Simulation summary

crystal & system & functional & remark & Ga 1s binding energy shift in the initial-state approximation, relative to the Ga mean in the pristine film [eV] & initial-state Ga 1s core-level binding energy shift relative to the same atom in the defect-free structure [eV] \\
\hline
amorphous InGaZnO4 & Ga atom (bonded to 4 O; 3.18 Å from the defect) at an O vacancy (charge 0; the missing O was bonded to 1 Ga and 2 Zn; nearest metals Ga at 1.5 Å, Zn at 1.5 Å, Zn at 2.2 Å, Ga at 3.2 Å and Ga at 3.6 Å) & DFT-r2SCAN & not checked against measurements; a learned potential made the glass; with the core hole its sign may differ & 0.16 & -0.09 \\
a-Ga$_2$O$_3$ & Ga atom (bonded to 6 O; 3.47 Å from the defect) at an O vacancy holding one H (charge -1; as H on metal; the missing O was bonded to 3 Ga; nearest metals Ga at 1.3 Å, Ga at 1.6 Å, Ga at 2.6 Å, Ga at 3.5 Å and Ga at 3.5 Å) & DFT-r2SCAN & not checked against measurements; a learned potential made the glass; metals trap two of the electrons, and in HSE06 such forms are almost never as stable as charge +1; without the cell's charged background, about 0.2 eV higher per unit of positive charge; with the core hole its sign may differ & 0.00 & -0.31 \\
amorphous In-Ga oxide (In:Ga = 1:1) & Ga atom (neighbours O at 1.83, 1.85 and 1.89 Å; H at 1.64 Å; nearest metal In at 3.16 Å; 1.64 Å from the defect) at an O vacancy holding two H (charge 0; as two H on metals; the missing O was bonded to 1 In and 2 Ga; nearest metals Ga at 1.9 Å, Ga at 2.0 Å, In at 2.2 Å, In at 3.5 Å and Ga at 3.7 Å) & DFT-r2SCAN & not checked against measurements; a learned potential made the glass; with the core hole its sign may differ & 0.33 & 0.30 \\
amorphous 1:2:1 indium-gallium-zinc oxide & Ga atom (neighbours O at 1.86, 1.87, 1.87 and 1.88 Å; nearest metal Ga at 2.88 Å; 2.31 Å from the defect) at an O vacancy (charge +2; the missing O was bonded to 2 Ga and 1 Zn; nearest metals Zn at 2.2 Å, Ga at 2.3 Å, Ga at 2.3 Å, Ga at 3.0 Å and Ga at 3.2 Å) & DFT-r2SCAN & not checked against measurements; a learned potential made the glass; without the cell's charged background, about 0.2 eV higher per unit of positive charge; with the core hole its sign may differ & 0.59 & 0.69 \\
amorphous 1:3:2 indium-gallium-zinc oxide & Ga atom (bonded to 4 O; 3.67 Å from the defect) at an O vacancy (charge 0; the missing O was bonded to 2 Ga and 1 Zn; nearest metals Ga at 1.6 Å, Ga at 1.7 Å, Zn at 1.8 Å, Ga at 3.7 Å and Zn at 3.9 Å) & DFT-r2SCAN & not checked against measurements; a learned potential made the glass; with the core hole its sign may differ & -0.19 & -0.04 \\
In-Ga-O in the amorphous phase (In:Ga at. ratio 1:2) & Ga atom (bonded to 4 O; to 5 O without the defect; 2.21 Å from the defect) at an O vacancy holding one H (charge -1; as H on metal; the missing O was bonded to 1 In and 3 Ga; nearest metals In at 2.0 Å, Ga at 2.1 Å, Ga at 2.2 Å, Ga at 2.4 Å and Ga at 3.2 Å) & DFT-r2SCAN & not checked against measurements; a learned potential made the glass; metals trap two of the electrons, and in HSE06 such forms are almost never as stable as charge +1; without the cell's charged background, about 0.2 eV higher per unit of positive charge; with the core hole its sign may differ & 0.63 & 0.26 \\
amorphous 3:1:2 indium-gallium-zinc oxide & Ga atom (bonded to 4 O; 3.19 Å from the defect) at an O vacancy (charge +2; the missing O was bonded to 2 In and 1 Zn; nearest metals Zn at 2.0 Å, In at 2.3 Å, In at 2.6 Å, Ga at 3.2 Å and Zn at 3.3 Å) & DFT-r2SCAN & not checked against measurements; a learned potential made the glass; without the cell's charged background, about 0.2 eV higher per unit of positive charge; with the core hole its sign may differ & 0.28 & -0.03 \\
amorphous 1:1:2 indium-gallium-zinc oxide & Ga atom (bonded to 4 O; 3.84 Å from the defect) at an O vacancy (charge 0; the missing O was bonded to 1 In and 2 Zn; nearest metals In at 1.8 Å, Zn at 1.8 Å, Zn at 2.2 Å, Zn at 2.8 Å and In at 3.4 Å) & DFT-r2SCAN & not checked against measurements; a learned potential made the glass; with the core hole its sign may differ & -0.33 & -0.09 \\